| compound | space group | theory | result |
|---|---|---|---|
| rhombohedral Al2Mg3O6 | R3m, No. 160 | PBE | electron effective mass m* 0.35 m₀ |
| orthorhombic NbVO4 | Cmmm, No. 65 | MACE-MPA-0 (machine-learned potential) | atomic volume 12 Å³/atom |